Computed values

- Pb2ScSbO6 [Fm-3m]: HSE06 volume per atom 13.2 Å3/atom
- CaRh2Sn [Fm-3m]: linear response in PBEsol electron-phonon coupling constant 0.10